First-principles data

V4Mn5 (I4/mmm), +4.5% shear strain between [001] and [100]; DFT-r2SCAN; mean distance to the closest neighbouring atom 2.418 angstrom; shortest bond length from V to its first coordination sphere 2.411 angstrom; d_max from V to its first coordination shell 2.541 angstrom